cubic yttrium oxide, (O_i + Al_Y) complex, ground-state configuration in each charge state by DD-r2SCAN (remark: not checked against measurements) => lowest principal value of the elastic dipole (positive if it expands the crystal) (charge -2, Fermi level at the valence band top) 0.0 eV, middle principal value of the elastic dipole (positive if it expands the crystal) (charge -2, Fermi level at the valence band top) 2.2 eV, highest principal value of the elastic dipole (positive if it expands the crystal) (charge -2, Fermi level at the valence band top) 15.9 eV
baddeleyite-type hafnium oxide, (Lu_Hf + C_O) complex, ground-state configuration in each charge state by r2SCAN meta-GGA (remark: the supercell may bias an open shell's anisotropy; not checked against measurements) => lowest principal value of the elastic dipole (positive if it expands the crystal) (charge +2, Fermi level at the valence band top) -3.3 eV, middle principal value of the elastic dipole (positive if it expands the crystal) (charge +2, Fermi level at the valence band top) 7.6 eV, highest principal value of the elastic dipole (positive if it expands the crystal) (charge +2, Fermi level at the valence band top) 9.4 eV
HfZrO4 in Pc, La on Hf's site next to Ti on Hf's site, an ordered alloy, in its lowest form at each charge by r2SCAN meta-GGA (remark: the pair may not be bound; the supercell may bias an open shell's anisotropy; not checked against measurements) => lowest principal value of the elastic dipole (positive if it expands the crystal) (charge -2, Fermi level at the valence band top) 13.3 eV, middle principal value of the elastic dipole (positive if it expands the crystal) (charge -2, Fermi level at the valence band top) 19.9 eV, highest principal value of the elastic dipole (positive if it expands the crystal) (charge -2, Fermi level at the valence band top) 26.6 eV
zircon (ZrSiO4), (Y_Zr + Y_Zr) complex, ground-state configuration in each charge state by HSE06 hybrid DFT (remark: the pair may not be bound; not checked against measurements) => lowest principal value of the elastic dipole (positive if it expands the crystal) (charge -2, Fermi level at the valence band top) 24.1 eV, middle principal value of the elastic dipole (positive if it expands the crystal) (charge -2, Fermi level at the valence band top) 24.2 eV, highest principal value of the elastic dipole (positive if it expands the crystal) (charge -2, Fermi level at the valence band top) 27.8 eV
CuAu-I ordered InGaAs2 in #115, point defect Zr_Ga, chemically ordered alloy, most stable configuration at every charge state by DD-r2SCAN (remark: not checked against measurements) => lowest principal value of the elastic dipole (positive if it expands the crystal) (charge +1, Fermi level at the valence band top) 3.0 eV, middle principal value of the elastic dipole (positive if it expands the crystal) (charge +1, Fermi level at the valence band top) 7.4 eV, highest principal value of the elastic dipole (positive if it expands the crystal) (charge +1, Fermi level at the valence band top) 7.4 eV
4H-silicon carbide in #186, (O_i + Ga_Si) complex, ground-state configuration in each charge state by r2SCAN meta-GGA (remark: not checked against measurements) => lowest principal value of the elastic dipole (positive if it expands the crystal) (charge +1, Fermi level at the valence band top) 13.8 eV, middle principal value of the elastic dipole (positive if it expands the crystal) (charge +1, Fermi level at the valence band top) 15.7 eV, highest principal value of the elastic dipole (positive if it expands the crystal) (charge +1, Fermi level at the valence band top) 30.4 eV
diamond-cubic germanium, (v_Ge + C_Ge) complex, ground-state configuration in each charge state by DD-r2SCAN => lowest principal value of the elastic dipole (positive if it expands the crystal) (charge -2, Fermi level at the valence band top) -22.1 eV, middle principal value of the elastic dipole (positive if it expands the crystal) (charge -2, Fermi level at the valence band top) -13.7 eV, highest principal value of the elastic dipole (positive if it expands the crystal) (charge -2, Fermi level at the valence band top) -7.3 eV
zinc-blende boron arsenide, point defect Fe_B, ground-state configuration in each charge state by r2SCAN meta-GGA (remark: not checked against measurements) => lowest principal value of the elastic dipole (positive if it expands the crystal) (charge -1, Fermi level at the valence band top) 11.5 eV, middle principal value of the elastic dipole (positive if it expands the crystal) (charge -1, Fermi level at the valence band top) 11.5 eV, highest principal value of the elastic dipole (positive if it expands the crystal) (charge -1, Fermi level at the valence band top) 14.2 eV
cubic gallium arsenide, (N_As + Ga_As) complex, ground-state configuration in each charge state by HSE06 hybrid DFT => lowest principal value of the elastic dipole (positive if it expands the crystal) (charge -1, Fermi level at the valence band top) -13.8 eV, middle principal value of the elastic dipole (positive if it expands the crystal) (charge -1, Fermi level at the valence band top) -10.7 eV, highest principal value of the elastic dipole (positive if it expands the crystal) (charge -1, Fermi level at the valence band top) -9.7 eV
alpha-alumina in #167, (Si_Al + N_O) complex, ground-state configuration in each charge state by r2SCAN meta-GGA (remark: not checked against measurements) => lowest principal value of the elastic dipole (positive if it expands the crystal) (charge -2, Fermi level at the valence band top) 5.1 eV, middle principal value of the elastic dipole (positive if it expands the crystal) (charge -2, Fermi level at the valence band top) 26.6 eV, highest principal value of the elastic dipole (positive if it expands the crystal) (charge -2, Fermi level at the valence band top) 28.6 eV
diamond cubic silicon in #227, (Pt_Si + N_Si) complex, ground-state configuration in each charge state by HSE06 hybrid DFT => lowest principal value of the elastic dipole (positive if it expands the crystal) (charge +1, Fermi level at the valence band top) -24.8 eV, middle principal value of the elastic dipole (positive if it expands the crystal) (charge +1, Fermi level at the valence band top) -24.8 eV, highest principal value of the elastic dipole (positive if it expands the crystal) (charge +1, Fermi level at the valence band top) -2.0 eV
wurtzite zinc oxide in #186, (Li_i + N_O) complex, ground-state configuration in each charge state by r2SCAN meta-GGA (remark: not checked against measurements) => lowest principal value of the elastic dipole (positive if it expands the crystal) (charge +1, Fermi level at the valence band top) 4.2 eV, middle principal value of the elastic dipole (positive if it expands the crystal) (charge +1, Fermi level at the valence band top) 6.7 eV, highest principal value of the elastic dipole (positive if it expands the crystal) (charge +1, Fermi level at the valence band top) 7.0 eV